formula, functional, result
RuAl (110) [Pm3̄m]/Y₃GaO₆ (110) [Cmc2₁] interface, r2SCAN+rVV10, shortest film–substrate distance 1.89 angstrom; interface dipole Δ 1.81 eV
Ir₄Si₅ (001) [P2₁/m]/SiC₂N₄ (111) [Pn3̄m] interface, r2SCAN+rVV10, shortest film–substrate distance 1.74 angstrom
Li (110) [Im3̄m]/InGaP₂ (100) [P4̄m2] [zincblende (110)] interface, r2SCAN+rVV10, shortest film–substrate distance 2.32 angstrom; interface dipole Δ -0.77 eV
Nb₄AlC₃ (0001) [P6₃/mmc]/RbDyO₂ (0001) [R3̄m] interface, r2SCAN+rVV10, shortest film–substrate distance 3.88 angstrom; interface dipole Δ 3.14 eV
Ta₂Se₃ (101̄) [P2₁/m]/HfO₂ (100) [P4₂/nmc] interface, r2SCAN+rVV10, shortest film–substrate distance 2.16 angstrom; interface dipole Δ 1.73 eV
P21/m Nb2Se3(10-1) on Fm-3m PbTe(100), r2SCAN+rVV10, shortest film–substrate distance 3.37 angstrom; interface dipole Δ 0.35 eV
NbC (100) [Fm3̄m]/CsAuCl₃ (001) [I4/mmm] interface, r2SCAN+rVV10, shortest film–substrate distance 2.75 angstrom; interface dipole Δ -0.38 eV
P-3m1 TiSe2(0001) on R-3 In6WO12(0001), r2SCAN+rVV10, shortest film–substrate distance 3.01 angstrom; interface dipole Δ -0.42 eV
CuAl (001) [C2/m]/KNbO₃ (010) [Amm2] interface, r2SCAN+rVV10, shortest film–substrate distance 1.75 angstrom; interface dipole Δ -0.28 eV
Nb₃Sn (100) [Pm3̄n]/BeS (100) [F4̄3m] interface, r2SCAN+rVV10, shortest film–substrate distance 2.40 angstrom; interface dipole Δ -0.41 eV
Nb₄O₅ (100) [P4₂/nmc]/AgAlS₂ (110) [I4̄2d] interface, r2SCAN+rVV10, shortest film–substrate distance 1.78 angstrom; interface dipole Δ -0.86 eV
Rh (110) [Fm3̄m]/Cs₂PtC₂ (101̄0) [P3̄m1] interface, r2SCAN+rVV10, shortest film–substrate distance 3.11 angstrom; interface dipole Δ 2.87 eV
Bi (011̄2) [R3̄m]/AlN (101̄0) [P6₃mc] interface, r2SCAN+rVV10, shortest film–substrate distance 2.61 angstrom; interface dipole Δ -0.27 eV
Im-3m K(100) on P-31m SrSb2O6(10-12), r2SCAN+rVV10, shortest film–substrate distance 2.49 angstrom; interface dipole Δ -1.76 eV
P-43m Cu3VS4(110) on P3221 SiO2(10-10), r2SCAN+rVV10, shortest film–substrate distance 1.81 angstrom
LaRh (010) [Cmcm]/Ba₂BiSbO₆ (112̄0) [R3̄] interface, r2SCAN+rVV10, shortest film–substrate distance 2.12 angstrom; interface dipole Δ -0.90 eV
Sr (0001) [P6₃/mmc]/Ba₄As₂O (001) [I4/mmm] interface, r2SCAN+rVV10, shortest film–substrate distance 3.12 angstrom; interface dipole Δ 0.94 eV
Co₂FeGa (110) [Fm3̄m]/HfGeTe₄ (010) [Cmc2₁] interface, r2SCAN+rVV10, shortest film–substrate distance 2.49 angstrom; interface dipole Δ -0.03 eV
V₂AlC (0001) [P6₃/mmc]/Cs₂PtC₂ (101̄0) [P3̄m1] interface, r2SCAN+rVV10, shortest film–substrate distance 3.51 angstrom; interface dipole Δ 3.06 eV
NiSb₂ (010) [Pnnm]/CeO₂ (110) [Fm3̄m] interface, r2SCAN+rVV10, shortest film–substrate distance 2.09 angstrom; interface dipole Δ 1.27 eV
P4/mmm NbRu(101) on P-3m1 BaMg2Sb2(10-11), r2SCAN+rVV10, shortest film–substrate distance 2.64 angstrom; interface dipole Δ 1.53 eV
TaB₂ (0001) [P6/mmm]/RuGa₂ (001) [Fddd] interface, r2SCAN+rVV10, shortest film–substrate distance 2.54 angstrom; interface dipole Δ 0.57 eV
I4/mmm TiGa3(101) on P41212 SiO2(100), r2SCAN+rVV10, shortest film–substrate distance 1.93 angstrom
ZrAl₃ (001) [I4/mmm]/LaAsTe (001) [Pnma] interface, r2SCAN+rVV10, shortest film–substrate distance 3.03 angstrom; interface dipole Δ 0.41 eV